{"formula": "Al5InTe3Se3", "case": "isolated sheet", "xc": "r2SCAN", "energy of mixing from In2TeSe and Al2TeSe as such sheets [meV/atom]": 6.668}
{"formula": "Al4In2Te3Se3", "case": "isolated sheet", "xc": "r²SCAN+D4", "remark": "doubtful: it includes the strain energy of another functional's geometry", "energy of mixing from In2TeSe and Al2TeSe as such sheets [meV/atom]": 1.353}